Simulation summary

amorphous SiO2 with 4.1 OH/nm², reaction O-H* + MoO2Cl2 → O-MoO2Cl* + HCl at a full inhibitor layer of (3-aminopropyl)triethoxysilane (bound by APTES + H* → SiC7H18NO2* + C2H6O; 1.4 per nm²), less one molecule per cell,, A = 1.45 nm² per cell / r²SCAN+rVV10 (remark: not checked against measurements; one patch of a glass that a learned potential made; the slab has a lower form) / transition-state energy (relative to the separated reactants): -0.03 eV / activation barrier (from the adsorbed state): 1.20 eV / reaction energy (from the separated reactants to the adsorbed products): -0.57 eV / reaction energy (from the separated reactants to the separated products): -0.24 eV